First-principles data

We ran DFT-PBEsol on Sb grain-boundary diffusion in fcc Rh along the Σ5 (310)[001] symmetric tilt boundary (remark: the same calculation in r2SCAN missed its lab check) and found that its Em of the Sb–vacancy complex on Rh sites, ∥ [001] is 1.44 eV, its Em of the Sb–vacancy complex on Rh sites, ∥ [1-30] is 1.46 eV and its energy barrier for Sb interstitial or interstitialcy migration along [1-30] is 0.69 eV.